DFT results

[DFT-r2SCAN] NbMoCN (Pmm2): density = 8.40 g/cm³, energy above competing phases = 38 meV/atom, cohesive energy = 6.83 eV/atom, states at Fermi level = 0.12 per eV per atom
[r2SCAN+rVV10] Cr₂Te₂Se (P6₃/mmc): density = 6.15 g/cm³, energy above competing phases = 20 meV/atom, cohesive energy = 3.58 eV/atom
[r2SCAN+rVV10] Cs₂MgHg₂Te₄ (Ibam): density = 5.87 g/cm³, energy above competing phases = 6 meV/atom, cohesive energy = 2.48 eV/atom
[r2SCAN+rVV10] BiGeTe₂ (R3̄m): density = 7.64 g/cm³, energy above competing phases = 174 meV/atom, cohesive energy = 2.92 eV/atom, states at Fermi level = 0.51 per eV per atom
[r2SCAN+rVV10] CdGe₆Te₇ (Cm): density = 6.29 g/cm³, cohesive energy = 3.17 eV/atom
[DFT-r2SCAN] LaAl₃C₃ (P6₃/mmc): density = 4.52 g/cm³, energy above competing phases = 49 meV/atom, cohesive energy = 5.63 eV/atom, states at Fermi level = 0.06 per eV per atom
[DFT-r2SCAN] Li₂Cd₃GeTe₃Se₃ (P1): density = 5.13 g/cm³, energy above competing phases = 36 meV/atom, cohesive energy = 2.76 eV/atom
[DFT-r2SCAN] half-Heusler MnPtSn (F4̄3m): density = 10.25 g/cm³, energy above competing phases = -17 meV/atom, cohesive energy = 4.61 eV/atom, states at Fermi level = 0.56 per eV per atom
[DFT-r2SCAN] V₄Tc₃Ni (Im3̄m): density = 8.66 g/cm³, energy above competing phases = 77 meV/atom, states at Fermi level = 0.85 per eV per atom
[DFT-r2SCAN] Ta4MoReN4 (Cmmm): density = 15.21 g/cm³, energy above competing phases = 62 meV/atom, cohesive energy = 7.44 eV/atom, states at Fermi level = 0.22 per eV per atom
[r2SCAN+U] Y2Cu3O6 (C2/m): density = 5.69 g/cm³, energy above competing phases = 111 meV/atom
[DFT-r2SCAN] V₄O₉ (Pnma): density = 3.85 g/cm³, energy above competing phases = 7 meV/atom, cohesive energy = 5.96 eV/atom, states at Fermi level = 0.11 per eV per atom; vs expt.: density 3.77 g/cm³ (orthorhombic, X-ray density)
[r2SCAN+rVV10] TiNb₂ (P3̄m1): density = 7.38 g/cm³, energy above competing phases = 16 meV/atom, cohesive energy = 6.14 eV/atom, states at Fermi level = 1.36 per eV per atom
[DFT-r2SCAN] LaY3SnSb3 (Pm-3m): density = 5.87 g/cm³, energy above competing phases = 91 meV/atom, cohesive energy = 4.60 eV/atom, states at Fermi level = 0.33 per eV per atom
[r2SCAN+rVV10] Ir7PtBi6Sb3S7 (R3): density = 11.80 g/cm³, energy above competing phases = 62 meV/atom, cohesive energy = 4.73 eV/atom
[r2SCAN+rVV10] CsLiGaF₅ (C2/c): density = 4.30 g/cm³, energy above competing phases = 25 meV/atom, cohesive energy = 4.32 eV/atom
[rev-vdW-DF2] SbAsTe₂S (R3m): density = 5.79 g/cm³, energy above competing phases = 15 meV/atom
[DFT-r2SCAN] Nb5MoB12 (Pmmm): density = 6.95 g/cm³, cohesive energy = 6.90 eV/atom, states at Fermi level = 0.34 per eV per atom
[DFT-r2SCAN] Lu4Ti3O12 (P1): density = 7.66 g/cm³, energy above competing phases = 14 meV/atom, cohesive energy = 7.08 eV/atom
[r2SCAN+rVV10] Cu₂TiTe₃ (Pmmn): density = 5.99 g/cm³, cohesive energy = 3.88 eV/atom
[DFT-r2SCAN] Mo₂FeAl₄B₂ (Pmmn): density = 5.78 g/cm³, energy above competing phases = 7 meV/atom, cohesive energy = 5.14 eV/atom, states at Fermi level = 0.16 per eV per atom
[r2SCAN+U] Cs₄Cu₆O₅ (P6̄2c): density = 5.11 g/cm³, energy above competing phases = 34 meV/atom
[DFT-r2SCAN] yttrium molybdate (C2/c): density = 4.80 g/cm³, energy above competing phases = -16 meV/atom, cohesive energy = 6.21 eV/atom; vs expt.: Y2Mo3O12 (tetragonal, P-421m): density 4.79 g/cm³
[DFT-r2SCAN] orthorhombic bismuth niobate: density = 7.24 g/cm³, energy above competing phases = -38 meV/atom, cohesive energy = 5.65 eV/atom; vs expt.: BiNbO4 (phase not stated): density 7.297 g/cm³ (from XRD lattice parameters)